First-principles data

Compound  Space group  System  Theory  Remark  Result
thermal ALD of IrSi on Si-terminated IrSi(011) (axes b < a < c) from Ir(Me-amd)(CO)2, then Si2Cl6, then H2  -  doses: 10 Pa for 2 s then 100 Pa for 10 s then 100 Pa for 10 s, with 5 s purges, Me-amd: N,N'-dimethylacetamidinate  a mean-field microkinetic model on rev-vdW-DF2 (worse than guessing on published processes)  this model missed its lab check; growth from the precursor alone may be false; the precursor already loosens a ligand as it lands; the model has no sink for the precursor's carbon, so any that stays limits growth; no growth of IrSi, with solid C favoured; that may be false, as this functional puts deposition too far uphill  net growth per cycle (GPC) of Ir at 100 °C 0.00 atoms/nm²; net growth per cycle (GPC) of Si at 100 °C 0.00 atoms/nm²
adsorbed SiH4 on Co/Si-terminated CoSi(100)  -  -  rev-vdW-DF2  -  change in zero-point energy upon adsorption 0.02 eV; q_ads (Bader) -0.16 e; work function change upon adsorption at one adsorbate per 1.17 nm² -0.18 eV; upper end of the adsorbate's harmonic vibrational spectrum 2142 cm-1
bare β-Si3N4 (0001) surface  -  Cl atom (bonded to Si, and to Si of the surface; Cl-Si 2.20 Å, Cl-surface Si 2.26 Å; one of 2 alike) of intact adsorbed SiCl4, adsorbate coverage of 0.67 per nm²  r2SCAN ΔSCF on r2SCAN+rVV10 geometries  not checked against measurements; the surface is metastable, as it has a lower form; at best metastable, as a reacted form is lower  Cl 2p3/2 binding energy shift relative to Cl bonded to Si in gas-phase SiCl4 -0.09 eV; Cl 2p3/2 BE shift, initial-state part (reference: Cl bonded to Si in gas-phase SiCl4) 1.65 eV; screening contribution to the Cl 2p3/2 binding energy shift with respect to Cl bound to Si in gaseous SiCl4 -1.74 eV
the reaction C2H5* → CH3CH* + H* on Ir(211)  -  -  harmonic transition-state theory on r2SCAN+rVV10//rev-vdW-DF2  the same calculation in rev-vdW-DF2 missed its lab check on barriers  log₁₀ of the forward rate constant kf (s⁻¹) at 200 °C 12.6; log₁₀ of the forward rate constant kf (s⁻¹) at 300 °C 12.7; log₁₀ of the forward rate constant kf (s⁻¹) at 400 °C 12.8; base-10 logarithm of the per-site reverse rate constant in s⁻¹ at 300 °C and unit coverages 7.0
the gas-phase dissociation Hf(MeCp)2Me(OMe)⁻ → Hf(MeCp)Me(OMe) + MeCp⁻  -  -  ωB97M-V//ωB97X-D3(BJ)  not checked against measurements; more diffuse functions might bind the anion more; the ion is at best metastable  dissociation energy (T = 0 K) 2.17 eV
LaNi2Al3  Cmcm  r2SCAN-relaxed structure, c < b < a  r2SCAN + Boltzmann transport with a constant relaxation time  this method missed its lab check on Hall coefficients for a constant mean free path; the mean Hall coefficient's sign depends on the scattering that is assumed  low-field Hall coefficient R0 for H ∥ a at T = 295 K 4.72 ×10⁻¹⁰ m³/C; ordinary low-field Hall coefficient RH for B ∥ b at 295 K (negative for electrons) 3.60 ×10⁻¹⁰ m³/C; initial slope dρ_H/dB of the ordinary Hall resistivity at 295 K for B ∥ c (negative if electron-like) -5.21 ×10⁻¹⁰ m³/C; direction-averaged ordinary low-field Hall coefficient RH at 295 K (negative for electrons) 1.04 ×10⁻¹⁰ m³/C
non-polar orthorhombic (Pbcn) Hf0.5Zr0.5O2 with Al on 3.12% of the cation sites and Ta on 3.12% of the cation sites  -  stress-free, one quasi-random Hf15Zr15AlTaO64 cell  HSE06 on r2SCAN+rVV10 geometries  not checked against measurements  calculated bandgap (counting any defect levels) 5.78 eV
gas-phase dissociative ionization e⁻ + BCl2(dmae) → BCl2 + dmae⁺ (rearranged) + 2 e⁻  -  dmae: 2-dimethylaminoethoxo  PBE0-D3(BJ)//ωB97X-D3(BJ)  not checked against measurements  0 K thermochemical threshold energy 11.10 eV